Computed values

arsenic incorporated in the film on the silicon site surrounded by 6 titanium and 2 silicon atoms (site 13) in sample 6 of silicon contacted with amorphous Ti0.50Si0.50 by HSE06 + SOC → segregation energy from the bulk -0.78 eV, shift of the electron barrier -0.001 eV
substitutional C on Si site 2 of plane 4, with 4 Si nearest neighbors, in sample 26 of an amorphous Ti0.50Si0.50 contact to Si by r2SCAN (unrelaxed, k points: 4) → segregation energy from the bulk -0.04 eV, shift of the electron barrier 0.019 eV